Crystal & Case & Theory & Remark & Result \\
\hline
reactant complex of the gas-phase abstraction WH2Cp2 + F → WHCp2 + HF & S = 1/2 & ωB97X-D3(BJ) & - & ΔS(298 K, 1 bar) relative to separated reactants -106.1 J/(mol K); additional inter-reactant W–F bond distance 2.00 Å; Mayer bond order of the additional W–F bond between the two reactants 0.79; Σq_Hirshfeld (atoms of reactant 1) 0.32 e; excess of spin-up over spin-down electrons on the first reactant's atoms 0.94 \\
OH-terminated α-cristobalite SiO$_{2}$(101) with 4.9 single Si-OH groups per nm² & band of the symmetric C-H stretch of CH2 bonded to C and O (the lower in wavenumber of 2 such; one mode per cell) at the reacting site after the step O-HfCl3* + glycol → O-HfCl2(OCH2CH2OH)* + HCl (earlier: HfCl4 binds at O-H and loses Cl as HCl), supercell cross-section 1.6 nm² & rev-vdW-DF2 & such values missed their lab check in r2SCAN+rVV10; the product may have lower forms & ω$_{harm}$ 2915 cm^-1 \\
bare Mo(110) & Cl atom (bonded to Si) of intact adsorbed SiH3Cl, coverage 0.89 per nm² & RPBE ΔSCF on r²SCAN+rVV10 geometries & its lab check passed, but had no case like this; at best metastable, as a reacted form is lower & Cl 2p3/2 binding energy (referenced to the Fermi level, calibrated to one measured line) 199.36 eV \\
Ni-doped Σ9 (114)[1-10] symmetric tilt grain boundary in fcc Rh & substitutional at Rh site, 3.26 solute atoms/nm² & r2SCAN & - & d$_{min}$(Ni-Rh) 2.50 Å; minimum Ni–Ni separation 2.69 Å; net atomic charge of the Ni solute from Bader analysis 0.22 e; change in grain boundary normal expansion with respect to the clean boundary -0.08 Å \\